DFT results

crystal & symmetry & theory & result \\
\hline
Ba3SnN & Pm-3m & r2SCAN & cell length a 5.535 Å; calculated density 5.335 g/cm³; mean nearest-neighbour (NN) spacing 2.997 Å \\
Ir3NiSi2 & P-4m2 & HSE06 & DOS within ~0.2 eV of EF 0.381 states/eV per atom; Voigt–Reuss–Hill shear modulus 77.60 GPa; aggregate Young's modulus Y (VRH) 211.2 GPa; second-order elastic constant C11 334.4 GPa; second-order elastic constant C12 271.9 GPa; second-order elastic constant C13 148.4 GPa \\